Calculated properties

Calculations on Al replacing Y (Al_Y) in cubic Y₂O₃ (charge -1, spin 1/2, on the Y site with 6 O at a mean 2.28 Å, about C1 symmetry, nucleus: Y with 6 O at 2.22 to 2.47 Å, 3.77 Å from the atom with the most spin) with r2SCAN on HSE06 geometries (remark: hardly checked against measurements for such a metal; the orbital term is left out, and may be large; the isotropic part lacks core polarization) yield an isotropic ⁸⁹Y hyperfine coupling a of -46.9 MHz and an axial ⁸⁹Y hyperfine coupling b (A∥ = a + 2b) of -4.57 MHz.